First-principles data

Formula; Case; Method; Remark; Result
otherwise hydrogen-terminated Ge(110) surface; reaction SiHCl3(g) → SiCl3* + H* (dissociative adsorption) at two bonded surface atoms (bare Ge and bare Ge), 1.36 nm² surface cell; HSE06-D3(BJ)//r2SCAN+rVV10 with a ωB97M-V cluster correction; r2SCAN+rVV10 missed its lab check on barriers; "activation barrier relative to the adsorbed state 1.04 eV; transition-state energy relative to the separated reactants 0.54 eV; ΔE‡_rev 2.26 eV; energetic span of the reaction path (largest rise from any state to a later one) 1.04 eV"
gas-phase reaction BMeF2 → BMeF + F; -; CCSD(T)//PBE0-D3(BJ); not checked against measurements; BDE_298 718.4 kJ mol⁻¹
antipolar orthorhombic Pbca Hf₀.₅Zr₀.₅O₂ with a gadolinium cation fraction of 6.25% and a compensating oxygen-vacancy concentration of 1.56% of O sites; epitaxially strained to the (111) plane of the polar phase at -1% biaxial strain, in its own lowest-energy orientation, single Hf₁₅Zr₁₅Gd₂O₆₃ SQS; r2SCAN+rVV10; -; "average effective coordination number of Gd 6.4; d_mean(Gd), bond length 2.281 Å; average effective coordination number of Hf 6.8; d_mean(Hf), bond length 2.127 Å; average effective coordination number of Zr 6.7; d_mean(Zr), bond length 2.139 Å"
bare Ru(0001); "reaction [C2H3O2]* + HfI4 → I* + [C2H3O2]HfI3* at a full inhibitor layer of acetic acid (bound by AcOH → C2H3O2* + ½ H2; 7.6 per nm²), 1.57 nm² cell"; r2SCAN+rVV10; -; "reacting Hf–O bond distance at the saddle point 1.92 Å; reacting Hf–I bond distance at the saddle point 3.35 Å; reacting I–Ru bond distance at the saddle point 3.25 Å"